DFT results

With r2SCAN on r2SCAN+rVV10 geometries, we obtain for reacted 3-hexyne (inserted into a surface Si-O bond) on dried a-SiO₂ with strained, exposed Si atoms and 1.4 free OH groups per nm² (at a coverage of 0.69/nm²) (remark: one small patch, and a learned potential made the glass; the surface is metastable, as it has a lower form; other products may be lower) a vacuum-level shift upon adsorption (vs. the adsorbate-free surface) of -0.51 eV.